Simulation summary

Formula; Space group; Method; K_0 [GPa]
BiCoTh; F-43m, no. 216; r2SCAN; 107
ordered Ba0.5Sr0.5Mg2N2; P-3m1, no. 164; r2SCAN; 97